First-principles data

Compound  Space group  Method  Mean electron mass [electron masses]
RbAsF<sub>4</sub>  P2<sub>1</sub>, monoclinic  DFT (r2SCAN)  1.80
Tl<sub>2</sub>Ag<sub>2</sub>SnTe<sub>4</sub>  Fmm2, orthorhombic  r²SCAN+rVV10  0.24
Rb<sub>2</sub>NbBr<sub>5</sub>Cl  I4mm, tetragonal  r²SCAN+rVV10  1.70
BaAg<sub>2</sub>GeTeSe<sub>3</sub>  P1, triclinic  r²SCAN+rVV10  0.47
PdS<sub>2</sub>  C2/m, monoclinic  r²SCAN+rVV10  0.47
NaDySeS  R3m, rhombohedral  DFT (r2SCAN)  0.53
AlTiV<sub>2</sub>O<sub>6</sub>  R3, rhombohedral  r²SCAN+U  12.00
C<sub>11</sub>H<sub>15</sub>NO<sub>7</sub>S<sub>2</sub>V  P-1, triclinic  r²SCAN+rVV10  12.00
NiTi4O4(PO4)4  P21/c  r²SCAN+U  21.00
NaMg<sub>4</sub>(AsO<sub>4</sub>)<sub>3</sub>  I-42d, tetragonal  DFT (r2SCAN)  0.44
In<sub>2</sub>GeS<sub>4</sub>  C2/m, monoclinic  DFT (r2SCAN)  0.29
BiCrPaO6  P-31c  DFT (r2SCAN)  9.70
Sn2(SO4)F2·H2O  P21/c  r²SCAN+rVV10  1.30
perovskite TlMnF<sub>3</sub>  -  r²SCAN+U  0.49
MoO(AsF<sub>6</sub>)F<sub>3</sub>  P2<sub>1</sub>/c, monoclinic  r²SCAN+rVV10  40.00
RbBe<sub>2</sub>(BO<sub>3</sub>)F<sub>2</sub>  R32, rhombohedral  DFT (r2SCAN)  0.56